With PBEsol, we obtain for Li3Ag3PAs in P3m1 a calculated density of 5.740 g cm⁻³, a mean nearest-neighbour (NN) spacing of 2.567 Å, a unit cell dimension a of 4.387 Å, a lattice constant c of 7.817 Å and a mean first-shell distance at the Ag site of 2.859 Å. With r2SCAN, we obtain for Pb3C2Ge in P63mc a calculated density of 8.710 g cm⁻³, a mean nearest-neighbour (NN) spacing of 2.378 Å, a unit cell dimension a of 3.963 Å, a lattice constant c of 20.14 Å and a mean first-shell distance at the Pb site of 2.368 Å. With r²SCAN+D3(BJ), we obtain for PtP2 in P-3m1 a calculated density of 9.785 g cm⁻³, a mean nearest-neighbour (NN) spacing of 2.425 Å, a unit cell dimension a of 3.337 Å, a lattice constant c of 4.524 Å and an average nearest-neighbor distance at the 3-coordinate P site of 2.404 Å. In the lab, PtP2 (Pa-3) shows a density of 9.238 g/cm³ (300 K). Calculations on CuSe in P4/nmm with PBE+D3(BJ) yield a calculated density of 6.543 g cm⁻³, a mean nearest-neighbour (NN) spacing of 2.430 Å, a unit cell dimension a of 3.716 Å, a lattice constant c of 5.237 Å and a shortest interatomic distance involving Cu of 2.430 Å. In the lab, CuSe (klockmannite, P63/mmc) shows a density of 6.122 g/cm³ (298 K, X-ray density). With PBE, we obtain for double perovskite Ba2YBiO6 in Fm-3m a calculated density of 6.796 g cm⁻³, a mean nearest-neighbour (NN) spacing of 2.318 Å, a unit cell dimension a of 8.678 Å and an average nearest-neighbor distance at the 6-coordinate Bi site of 2.118 Å. In experiments on it, a = 8.568 Å (ordered perovskite). With PBE+D3(BJ), we obtain for ReMoS2Te2 in P3m1 a calculated density of 8.192 g cm⁻³, a mean nearest-neighbour (NN) spacing of 2.506 Å, a unit cell dimension a of 3.283 Å, a lattice constant c of 13.06 Å and an average nearest-neighbor distance at the 3-coordinate Re site of 2.368 Å. Calculations on NdFeAuSi3 in P-6m2 with PBE yield a calculated density of 8.071 g cm⁻³, a mean nearest-neighbour (NN) spacing of 2.580 Å, a unit cell dimension a of 5.363 Å, a lattice constant c of 3.976 Å and an average nearest-neighbor distance at the 6-coordinate Fe site of 2.446 Å. Calculations on beta-Cu2P2O7 in C2/m with PBE yield a calculated density of 3.877 g cm⁻³, a mean nearest-neighbour (NN) spacing of 1.611 Å, a unit cell dimension a of 7.188 Å, a unit-cell parameter b of 8.247 Å, a lattice constant c of 4.677 Å and a β (conventional cell) of 111.6 deg. In the lab, Cu2P2O7 (C2/c) shows a density of 4.15 g/cm³. With r2SCAN, we obtain for tetragonal WSi2 in I4/mmm a calculated density of 9.893 g cm⁻³, a mean nearest-neighbour (NN) spacing of 2.591 Å, a unit cell dimension a of 3.213 Å, a lattice constant c of 7.805 Å and a shortest interatomic distance involving W of 2.612 Å. As measured, it has a density of 9.87 g/cm³ (tetragonal, theoretical density) and a = 3.211, c = 7.829 Å (C11, tetragonal). Calculations on NbWO5 in Amm2 with PBEsol yield a calculated density of 6.288 g cm⁻³, a mean nearest-neighbour (NN) spacing of 1.915 Å, a unit cell dimension a of 3.826 Å, a unit-cell parameter b of 3.810 Å, a lattice constant c of 12.93 Å and an average nearest-neighbor distance at the 5-coordinate Nb site of 1.943 Å. Calculations on Cs2AuSbCl6 in P4/mmm with PBEsol yield a calculated density of 4.378 g cm⁻³, a mean nearest-neighbour (NN) spacing of 2.797 Å, a unit cell dimension a of 5.223 Å, a lattice constant c of 11.08 Å and an average nearest-neighbor distance at the 2-coordinate Cl site of 2.665 Å. Calculations on ordered MoGe0.5Sn0.5 in P-6m2 (at 4 GPa) with PBE yield a calculated density of 9.242 g cm⁻³, a mean nearest-neighbour (NN) spacing of 2.615 Å and an average nearest-neighbor distance at the 4-coordinate Mo site of 2.615 Å. With PBEsol, we obtain for B3 ZnO ((110) in-plane biaxial strain of -3%) a calculated density of 5.875 g cm⁻³, a mean nearest-neighbour (NN) spacing of 1.958 Å, a smallest first-neighbour distance of oxygen of 1.958 Å, a maximum first-shell bond length around oxygen of 1.958 Å and a lattice strain perpendicular to the (110) planes of 3.225 %. In experiments on unstrained ZnO (P63mc), the density is 5.606 g/cm³ (bulk). With LDA, we obtain for InAuO in P4/mmm a calculated density of 10.92 g cm⁻³, a mean nearest-neighbour (NN) spacing of 2.318 Å, a unit cell dimension a of 3.269 Å, a lattice constant c of 4.664 Å and an average nearest-neighbor distance at the 4-coordinate Au site of 2.312 Å. With PBE, we obtain for TiNbPt4Al2 in P4/mmm a calculated density of 13.00 g cm⁻³, a mean nearest-neighbour (NN) spacing of 2.746 Å, a unit cell dimension a of 4.052 Å, a lattice constant c of 7.589 Å and an average nearest-neighbor distance at the 8-coordinate Pt site of 2.776 Å. With PBEsol, we obtain for MnFe2Pd3 in Pmmm a calculated density of 9.887 g cm⁻³, a mean nearest-neighbour (NN) spacing of 2.627 Å, a unit cell dimension a of 2.733 Å, a unit-cell parameter b of 3.675 Å, a lattice constant c of 8.125 Å and an average nearest-neighbor distance at the 12-coordinate Pd site of 2.681 Å.